First-principles data

According to SCAN, TaW7 in C2/m (-2.25% biaxial strain in the (001) plane) has a calculated E<sub>gap</sub> of 0.00 eV.
According to PBE, Zn2SnGeO6 in R3 has an E<sub>f</sub> of -1.49 eV/atom.
According to SevenNet-0 (machine-learned potential), CuInAl<sub>4</sub>S<sub>8</sub> in No. 160 ((11-20) in-plane biaxial strain of -1%) has an energy relative to the unstrained structure of 1.785 meV atom⁻¹ and a direction-averaged in-plane stress σ<sub>ip</sub> (positive for tension) of -1.532 GPa.
At the LDA level, Al<sub>5</sub>InN<sub>6</sub> in No. 164 (under +1.8% shear between [1-100] and [0001]) shows an energy relative to the unstrained structure of 1.533 meV atom⁻¹ and a shear stress of 3.121 GPa.
At the MACE-MPA-0 (machine-learned potential) level, TiRuIrAl in No. 99 shows a V/N of 14.2 Å³/atom.
According to PW91, CuInO2 in P3m1 has a N(E) within ~0.2 eV of E<sub>F</sub> of 0.405 states/eV per atom and an avg. Fermi velocity v<sub>F</sub> of 1.941 10⁵ m/s.
According to r2SCAN+D3(BJ), ordered WS<sub>1.2</sub>Se<sub>0.8</sub> in No. 8 ((001) in-plane biaxial strain of -0.8%) has a V/N of 18.8 Å³/atom.
According to MACE-MPA-0+D3(BJ) (machine-learned potential), BiGa2N3 in P3m1 has a bulk modulus of 133 GPa.
According to PET-OMat-S (machine-learned potential), NbW<sub>3</sub> in No. 221 has a lowest optical phonon frequency at Γ (imaginary shown as negative) of 82.59 1/cm.
At the PBE level, t-HfO<sub>2</sub> (at 5 gigapascals) shows an a-axis lattice constant of 3.565 Å, a lattice parameter c of 5.159 Å, a theoretical density of 10.66 g/cm^3, an average distance from each atom to its closest neighbor of 2.062 Å, a shortest bond length from O to its first coordination sphere of 2.062 Å and a maximum first-shell O–neighbour separation r<sub>max</sub> of 2.062 Å. In experiments on HfO2 (phase not stated) at ambient pressure, the density is 10.2 g/cm³.
According to rev-vdW-DF2, CdI2-type NiTe<sub>2</sub> has an E<sub>f</sub> of -0.24 eV/atom. Experiment gives it a formation enthalpy of -21 kcal/mol (298 K).
According to revTPSS, ordered Cd<sub>2</sub>MnS<sub>1.5</sub>Se<sub>1.5</sub> in No. 156 has a calculated E<sub>gap</sub> of 0.34 eV.
At the r2SCAN level, ordered TiTa<sub>0.5</sub>Nb<sub>0.5</sub>Co<sub>4</sub> in No. 160 (+1.5% [11-20] uniaxial strain) shows a N(E) within ~0.4 eV of E<sub>F</sub> of 1.309 states/eV per atom.
At the PBEsol level, BaMg2Pb in P4/mmm shows a calculated E<sub>gap</sub> of 0.00 eV.
At the MACE-MPA-0 (machine-learned potential) level, ordered Mg<sub>0.1</sub>Cd<sub>0.1</sub>Hg<sub>0.8</sub>Se in No. 156 shows a lowest optical phonon frequency at Γ (imaginary shown as negative) of 11.17 1/cm.
At the PBE level, hexagonal ZnS shows a static relative permittivity of 9.3. As measured, ZnS (cubic, F-43m) has a static permittivity of 8.32.